Relaxed structures from a DFT study of Au on Ga's site at the As core of the 30° Shockley partial in GaAs (F-43m)

They can include metastable forms and reference structures, such as a clean host or a free molecule. Learned potentials proposed many of the starting structures, and made any amorphous part.

The defect in the dipole's cell (As288AuGa287, charge -2), relaxed in r2SCAN:
576
Lattice="21.4436 -19.6645 0.9696 20.3312 19.6645 -0.8532 0 0 16.0337" pbc="T T T"
As 12.493 9.414 -0.368
Ga 28.723 10.229 -0.28
As 17.183 6.121 -0.195
As 24.147 6.121 -0.153
Ga 19.5 6.931 -0.156
Ga 26.453 6.937 -0.203
As 19.483 9.389 -0.166
As 26.425 9.387 -0.205
Ga 14.827 10.218 -0.239
Ga 21.798 10.203 -0.156
As 14.856 12.68 -0.207
Ga 24.208 3.669 -0.101
As 21.802 12.658 -0.118
Ga 17.187 13.49 -0.131
Ga 24.113 13.476 -0.142
As 24.136 15.928 -0.063
As 17.253 15.946 -0.043
Ga 19.585 16.778 -0.014
As 12.94 -0.499 0.129
Ga 15.152 0.374 0.066
Ga 26.859 -2.855 0.234
Ga 13.013 -2.897 0.329
As 31.643 -3.579 0.393
Ga 10.732 -6.285 0.483
Ga 31.624 -6.062 0.491
As 10.771 -3.888 0.502
As 8.394 -7.007 0.604
Ga 6.102 -2.901 0.732
Ga 34 -2.804 0.861
As 6.104 -0.433 0.903
Ga 3.885 0.441 0.994
As 41.224 -0.423 1.106
Ga 38.937 0.411 1.163
As 4.222 2.884 1.207
As 34.163 -0.362 1.281
Ga 6.598 3.675 1.254
As 6.642 6.14 1.366
Ga 34.489 3.751 1.507
As 34.527 6.191 1.538
Ga 8.987 6.94 1.542
As 11.415 2.781 1.635
Ga 11.328 10.258 1.609
As 32.189 2.998 1.676
As 13.679 6.119 1.701
Ga 29.907 6.998 1.675
As 29.892 9.435 1.7
As 9.562 -0.635 1.816
Ga 13.721 3.65 1.762
Ga 27.675 3.68 1.85
As 27.62 6.135 1.792
Ga 16.003 6.934 1.792
As 15.996 9.396 1.778
As 22.958 9.386 1.844
Ga 18.319 10.208 1.835
Ga 25.268 10.201 1.808
As 25.263 12.65 1.842
As 18.419 2.848 1.893
As 25.378 2.856 1.907
Ga 20.727 3.664 1.911
As 20.673 6.119 1.856
Ga 22.984 6.933 1.851
As 18.337 12.666 1.876
Ga 20.657 13.485 1.897
As 23.219 -0.42 2.042
As 30.043 -0.404 1.953
Ga 11.78 0.356 2.043
Ga 25.516 0.404 2.005
As 20.708 15.941 1.984
Ga 23.025 16.773 1.968
As 16.291 -0.422 2.11
Ga 18.575 0.397 2.074
As 18.732 -16.79 2.21
Ga 21.045 -15.96 2.177
As 21.044 -3.687 2.186
Ga 16.409 -2.871 2.223
Ga 23.353 -2.871 2.188
As 21.111 -13.504 2.251
Ga 16.501 -12.669 2.312
Ga 23.434 -12.688 2.259
As 16.505 -10.222 2.335
As 23.454 -10.23 2.287
Ga 18.813 -9.406 2.29
Ga 25.78 -9.416 2.329
As 18.791 -6.955 2.272
As 25.77 -6.957 2.303
Ga 21.102 -6.139 2.255
As 14.132 -3.739 2.328
As 28.052 -3.674 2.281
Ga 30.372 -2.816 2.318
Ga 14.167 -6.174 2.367
Ga 28.094 -6.13 2.374
Ga 9.565 -3.008 2.435
Ga 32.17 0.658 2.377
As 30.447 -10.246 2.48
Ga 11.878 -9.438 2.474
As 11.865 -7.003 2.505
As 32.793 -6.928 2.532
Ga 7.236 -6.199 2.623
As 7.254 -3.762 2.683
Ga 35.135 -6.147 2.755
As 35.191 -3.688 2.844
Ga 7.497 0.394 2.774
Ga 37.547 -2.888 2.94
As 2.813 -0.427 2.998
Ga 0.539 0.42 3.05
As 37.79 -0.435 3.151
Ga 35.508 0.369 3.246
As 7.794 2.82 3.258
As 35.616 2.858 3.462
Ga 10.182 3.568 3.568
As 10.161 6.065 3.576
Ga 33.38 6.991 3.565
As 12.492 9.403 3.64
Ga 31.082 3.849 3.691
As 31.05 6.263 3.683
Ga 12.489 6.921 3.681
Ga 28.738 10.227 3.725
As 14.915 2.84 3.821
As 28.839 2.864 3.841
As 17.181 6.117 3.815
Ga 26.461 6.949 3.802
As 19.486 9.389 3.842
As 26.432 9.399 3.802
Ga 14.823 10.216 3.77
As 14.845 12.682 3.804
As 21.912 2.851 3.926
Ga 17.238 3.657 3.879
Ga 24.212 3.67 3.905
As 24.156 6.124 3.853
Ga 19.501 6.931 3.853
Ga 21.803 10.207 3.852
As 21.816 12.665 3.888
Ga 17.177 13.487 3.882
Ga 24.132 13.487 3.864
As 24.183 15.945 3.94
Ga 22.066 0.4 4.042
Ga 28.912 0.384 3.977
As 17.232 15.943 3.978
Ga 19.561 16.773 4.002
As 19.781 -0.422 4.063
As 26.628 -0.418 4.053
Ga 15.048 0.39 4.072
As 22.184 -16.783 4.177
Ga 17.58 -15.965 4.232
Ga 24.518 -15.955 4.185
As 17.587 -3.697 4.219
As 24.533 -3.692 4.216
Ga 19.883 -2.873 4.185
Ga 26.847 -2.862 4.249
As 12.725 -0.449 4.184
As 17.643 -13.508 4.298
As 24.587 -13.498 4.269
Ga 19.954 -12.686 4.264
Ga 26.924 -12.69 4.327
As 19.969 -10.23 4.291
As 26.953 -10.224 4.348
Ga 22.286 -9.413 4.287
As 22.269 -6.958 4.268
Ga 17.637 -6.146 4.282
Ga 24.588 -6.145 4.291
Ga 12.949 -2.891 4.303
As 13.052 -10.242 4.444
Ga 15.357 -9.423 4.358
As 15.339 -6.983 4.351
As 29.297 -6.925 4.406
As 31.659 -3.577 4.398
Ga 29.286 -9.4 4.455
Ga 10.68 -6.143 4.501
Ga 31.629 -6.061 4.497
As 10.644 -3.674 4.524
As 8.388 -6.994 4.613
Ga 6.176 -2.903 4.732
As 6.404 -0.439 4.842
Ga 34.04 -2.841 4.854
Ga 32.255 0.652 4.86
Ga 4.088 0.413 4.953
As 41.145 -0.426 5.142
Ga 38.862 0.415 5.211
As 4.252 2.873 5.204
As 34.379 -0.428 5.277
Ga 6.609 3.67 5.259
As 6.65 6.136 5.363
Ga 34.51 3.754 5.488
As 34.536 6.193 5.548
Ga 8.995 6.924 5.543
As 32.227 2.977 5.64
Ga 11.327 10.255 5.616
As 11.38 2.778 5.691
As 13.672 6.106 5.72
Ga 29.903 7.009 5.713
As 29.892 9.443 5.721
Ga 13.719 3.634 5.796
Ga 27.667 3.686 5.828
As 27.616 6.141 5.8
Ga 16.002 6.927 5.804
As 15.994 9.391 5.785
Ga 18.32 10.204 5.843
Ga 25.269 10.199 5.818
As 30.242 -0.346 5.947
As 18.434 2.852 5.904
As 25.373 2.857 5.916
Ga 20.742 3.666 5.92
As 20.677 6.12 5.863
Ga 22.988 6.934 5.856
As 22.959 9.386 5.851
As 25.261 12.648 5.856
As 18.342 12.662 5.879
Ga 20.663 13.485 5.9
As 16.309 -0.426 6.048
Ga 18.595 0.401 6.033
Ga 25.487 0.404 6.045
As 20.719 15.942 5.98
Ga 23.038 16.78 5.961
As 23.203 -0.424 6.072
As 18.715 -16.787 6.224
Ga 21.034 -15.957 6.19
As 21.048 -3.691 6.204
Ga 16.415 -2.877 6.209
Ga 23.355 -2.874 6.202
Ga 11.635 0.369 6.246
As 21.104 -13.501 6.262
Ga 16.51 -12.674 6.321
Ga 23.426 -12.678 6.271
As 23.453 -10.222 6.296
Ga 18.818 -9.409 6.303
Ga 25.78 -9.407 6.339
As 18.796 -6.959 6.288
As 25.777 -6.947 6.311
Ga 14.17 -6.166 6.349
Ga 21.105 -6.143 6.268
As 14.126 -3.719 6.288
As 28.073 -3.651 6.285
Ga 30.4 -2.779 6.316
As 16.513 -10.231 6.351
Ga 28.103 -6.111 6.379
As 30.45 -10.258 6.48
Ga 11.881 -9.442 6.45
As 11.871 -7.005 6.451
As 32.788 -6.93 6.541
Ga 7.234 -6.209 6.643
Ga 9.535 -3.007 6.645
As 7.231 -3.771 6.728
Ga 35.129 -6.147 6.774
As 35.174 -3.687 6.879
As 2.871 -0.417 6.931
Ga 37.525 -2.878 6.961
Ga 0.584 0.419 7.002
Ga 7.358 0.428 6.965
As 37.702 -0.418 7.209
As 9.527 -0.614 7.268
Ga 35.409 0.447 7.338
As 7.765 2.853 7.289
As 35.6 2.903 7.484
Ga 10.169 3.594 7.628
As 10.153 6.083 7.591
Ga 33.373 6.998 7.573
As 12.493 9.408 7.647
Ga 31.084 3.732 7.677
As 31.07 6.183 7.681
Ga 12.488 6.929 7.697
Ga 28.726 10.231 7.737
As 14.944 2.846 7.838
As 28.811 2.888 7.84
As 17.191 6.129 7.826
Ga 26.455 6.94 7.813
As 26.428 9.391 7.812
Ga 14.827 10.213 7.778
As 14.855 12.677 7.808
Ga 28.999 0.444 7.913
As 21.911 2.851 7.94
Ga 17.253 3.673 7.889
Ga 24.213 3.671 7.916
As 24.15 6.124 7.863
Ga 19.509 6.937 7.861
As 19.488 9.393 7.851
Ga 21.804 10.207 7.861
As 21.808 12.662 7.898
Ga 17.187 13.487 7.885
Ga 24.12 13.481 7.875
As 26.701 -0.406 8.033
As 17.252 15.944 7.973
As 24.145 15.934 7.951
Ga 19.584 16.777 8.003
As 12.975 -0.461 8.12
As 19.737 -0.419 8.071
Ga 15.22 0.402 8.057
Ga 22.031 0.397 8.055
As 22.195 -16.784 8.175
Ga 24.528 -15.958 8.184
As 17.569 -3.692 8.226
As 24.544 -3.684 8.225
Ga 19.869 -2.87 8.191
Ga 17.58 -15.96 8.251
As 17.642 -13.505 8.315
As 24.591 -13.501 8.267
Ga 19.954 -12.684 8.278
Ga 26.928 -12.697 8.331
As 19.973 -10.228 8.303
Ga 22.289 -9.41 8.3
As 15.323 -6.975 8.35
As 22.276 -6.955 8.28
Ga 17.625 -6.142 8.288
Ga 24.595 -6.139 8.3
Ga 13.002 -2.918 8.308
Ga 26.86 -2.853 8.252
As 26.954 -10.229 8.353
Ga 15.345 -9.419 8.36
As 29.292 -6.925 8.409
As 31.642 -3.578 8.408
As 13.031 -10.22 8.456
Ga 29.284 -9.399 8.453
Ga 10.739 -6.294 8.502
Ga 31.623 -6.061 8.505
As 10.764 -3.888 8.519
As 8.398 -7.003 8.623
Ga 6.112 -2.895 8.753
Ga 33.999 -2.803 8.877
As 6.155 -0.423 8.904
Ga 3.916 0.44 8.997
As 41.223 -0.424 9.124
Ga 38.936 0.411 9.182
As 4.227 2.886 9.222
As 34.161 -0.362 9.299
Ga 6.597 3.682 9.293
As 6.642 6.147 9.38
Ga 34.489 3.751 9.525
As 34.528 6.191 9.557
Ga 8.985 6.956 9.552
Ga 11.329 10.264 9.623
As 11.421 2.805 9.691
As 32.189 2.998 9.694
As 13.686 6.129 9.727
Ga 29.908 7.001 9.692
As 29.893 9.439 9.717
As 9.612 -0.61 9.796
Ga 13.736 3.663 9.807
As 27.621 6.137 9.809
Ga 16.01 6.941 9.816
As 15.999 9.402 9.796
Ga 25.272 10.206 9.826
As 18.429 2.855 9.92
As 25.379 2.858 9.925
Ga 20.736 3.669 9.931
Ga 27.675 3.682 9.867
As 20.678 6.123 9.874
Ga 22.988 6.937 9.868
As 22.962 9.39 9.861
Ga 18.323 10.212 9.853
As 18.34 12.67 9.892
As 25.268 12.656 9.86
Ga 20.661 13.488 9.914
As 30.043 -0.404 9.971
Ga 25.516 0.405 10.025
As 20.713 15.943 9.999
Ga 23.031 16.775 9.985
As 16.302 -0.417 10.11
As 23.218 -0.419 10.063
Ga 11.827 0.381 10.082
Ga 18.584 0.403 10.07
As 18.732 -16.79 10.229
Ga 21.046 -15.959 10.195
As 21.044 -3.686 10.207
Ga 16.408 -2.869 10.226
Ga 23.354 -2.87 10.207
As 21.111 -13.504 10.27
Ga 16.501 -12.669 10.332
Ga 23.434 -12.687 10.279
As 23.454 -10.229 10.306
Ga 18.814 -9.405 10.309
Ga 25.78 -9.415 10.348
As 18.792 -6.954 10.293
As 25.77 -6.957 10.321
Ga 21.102 -6.138 10.273
As 14.127 -3.725 10.319
As 28.052 -3.674 10.299
Ga 30.372 -2.816 10.336
As 16.506 -10.222 10.356
Ga 14.167 -6.164 10.361
Ga 28.094 -6.13 10.39
Ga 32.169 0.658 10.395
As 30.446 -10.235 10.482
Ga 11.878 -9.427 10.493
As 11.865 -6.988 10.53
As 32.793 -6.924 10.545
Ga 9.576 -2.991 10.463
Ga 7.242 -6.191 10.645
As 7.263 -3.751 10.701
Ga 35.136 -6.145 10.77
Ga 7.526 0.422 10.791
As 35.191 -3.687 10.859
Ga 37.548 -2.888 10.956
As 2.837 -0.424 11.005
Ga 0.555 0.419 11.059
As 37.789 -0.434 11.167
Ga 35.507 0.369 11.263
As 7.819 2.844 11.276
As 35.617 2.858 11.479
Ga 10.206 3.64 11.637
As 10.157 6.119 11.572
Ga 33.379 6.996 11.582
Ga 31.082 3.851 11.708
As 31.05 6.265 11.7
Ga 12.492 6.946 11.704
As 12.496 9.422 11.654
Ga 28.74 10.236 11.742
As 17.186 6.126 11.836
Ga 26.462 6.952 11.819
As 26.434 9.402 11.819
Ga 14.827 10.228 11.787
As 14.849 12.691 11.819
As 14.916 2.848 11.853
As 21.911 2.853 11.947
As 28.839 2.865 11.859
Ga 17.229 3.665 11.901
Ga 24.211 3.671 11.924
As 24.156 6.125 11.871
Ga 19.503 6.936 11.87
As 19.489 9.394 11.859
Ga 21.805 10.21 11.868
As 21.818 12.667 11.905
Ga 17.181 13.492 11.899
Ga 24.133 13.489 11.882
Ga 28.911 0.384 11.996
As 17.236 15.947 11.993
As 24.186 15.947 11.956
Ga 19.566 16.776 12.017
As 19.761 -0.417 12.08
As 26.627 -0.419 12.072
Ga 15.037 0.385 12.065
Ga 22.051 0.401 12.058
As 22.188 -16.783 12.192
Ga 24.522 -15.957 12.205
As 17.573 -3.688 12.236
As 24.531 -3.691 12.235
Ga 19.871 -2.868 12.2
As 12.758 -0.415 12.176
Ga 17.58 -15.964 12.25
As 17.643 -13.506 12.318
As 24.592 -13.5 12.285
Ga 19.954 -12.684 12.282
Ga 26.929 -12.691 12.349
As 19.969 -10.228 12.31
Ga 22.286 -9.411 12.306
As 22.268 -6.957 12.287
Ga 17.628 -6.136 12.296
Ga 24.588 -6.145 12.31
Ga 26.847 -2.863 12.268
Ga 12.952 -2.83 12.291
As 26.956 -10.225 12.365
Ga 15.352 -9.406 12.372
As 15.328 -6.963 12.362
As 29.299 -6.925 12.42
As 31.66 -3.577 12.414
As 13.051 -10.236 12.462
Ga 29.289 -9.4 12.469
Ga 10.677 -6.095 12.522
Ga 31.63 -6.061 12.513
As 8.393 -6.984 12.632
As 10.644 -3.623 12.565
Ga 6.181 -2.9 12.756
Ga 34.041 -2.841 12.871
As 6.425 -0.438 12.856
Ga 32.255 0.653 12.879
Ga 4.107 0.413 12.966
As 41.154 -0.424 13.151
Ga 38.868 0.415 13.223
As 4.257 2.873 13.22
As 34.378 -0.427 13.294
Ga 6.617 3.66 13.285
As 6.658 6.132 13.38
Ga 34.51 3.756 13.504
As 11.357 2.798 13.649
As 34.536 6.196 13.564
Ga 9 6.937 13.563
Ga 11.329 10.262 13.634
As 32.227 2.978 13.657
As 13.683 6.133 13.732
Ga 29.902 7.012 13.73
As 29.891 9.446 13.737
Ga 13.647 3.657 13.792
Ga 27.666 3.686 13.845
As 27.616 6.141 13.817
Ga 16.002 6.947 13.821
As 16.002 9.407 13.801
Ga 25.262 10.192 13.835
As 18.423 2.851 13.923
As 25.371 2.857 13.934
Ga 20.73 3.663 13.939
As 20.673 6.117 13.881
Ga 22.983 6.929 13.874
As 22.954 9.381 13.869
Ga 18.325 10.214 13.86
As 25.25 12.637 13.874
As 18.346 12.67 13.896
Ga 20.665 13.49 13.917
As 30.242 -0.347 13.964
As 20.721 15.945 13.997
Ga 23.04 16.782 13.978
As 16.277 -0.417 14.074
As 23.192 -0.423 14.089
Ga 18.563 0.398 14.056
Ga 25.478 0.403 14.062
As 18.718 -16.787 14.24
Ga 21.036 -15.957 14.206
As 21.038 -3.687 14.22
Ga 16.39 -2.863 14.225
Ga 23.347 -2.873 14.218
Au 11.533 0.346 14.224
As 21.107 -13.501 14.279
Ga 16.507 -12.665 14.337
Ga 23.43 -12.68 14.288
As 23.455 -10.222 14.313
Ga 18.814 -9.402 14.319
As 18.788 -6.952 14.304
As 25.778 -6.948 14.329
Ga 21.098 -6.138 14.285
As 14.101 -3.694 14.301
As 28.075 -3.654 14.303
Ga 30.401 -2.78 14.334
As 16.507 -10.219 14.367
Ga 25.783 -9.408 14.357
Ga 14.159 -6.135 14.363
Ga 28.105 -6.116 14.397
As 30.451 -10.248 14.498
Ga 11.877 -9.428 14.464
As 11.865 -6.992 14.464
As 32.79 -6.925 14.558
Ga 7.219 -6.217 14.659
As 7.219 -3.791 14.749
Ga 9.501 -2.958 14.704
Ga 35.131 -6.143 14.791
As 35.176 -3.684 14.896
As 2.873 -0.416 14.942
Ga 37.528 -2.876 14.977
Ga 0.587 0.419 15.014
Ga 7.349 0.385 15.017
As 37.706 -0.417 15.222
As 9.498 -0.605 15.34
As 7.765 2.827 15.304
Ga 35.412 0.447 15.353
As 35.6 2.904 15.499
Ga 10.173 3.596 15.569
As 10.147 6.093 15.613
Ga 33.372 7 15.587
Ga 31.084 3.733 15.693
As 31.07 6.184 15.697
Ga 12.481 6.935 15.702
As 14.908 2.828 15.827
Ga 28.998 0.444 15.928
As 28.811 2.888 15.856
Ga 17.214 3.659 15.898
As 26.699 -0.407 16.047
As 21.906 2.848 15.956
As 19.72 -0.417 16.093
Ga 22.017 0.395 16.074
As 22.196 -16.785 16.191
Ga 24.53 -15.96 16.199
As 17.555 -3.685 16.242
As 24.541 -3.684 16.239
Ga 19.856 -2.867 16.209
Ga 17.581 -15.959 16.266
As 17.642 -13.502 16.328
As 24.595 -13.502 16.284
Ga 19.954 -12.683 16.292
Ga 26.935 -12.701 16.346
As 19.972 -10.227 16.317
Ga 22.289 -9.41 16.315
As 22.274 -6.955 16.293
Ga 17.616 -6.134 16.307
Ga 24.594 -6.139 16.316
As 26.956 -10.232 16.371
Ga 15.339 -9.406 16.377
As 15.312 -6.959 16.367
As 29.295 -6.929 16.431
As 13.029 -10.217 16.467
Ga 29.288 -9.404 16.477
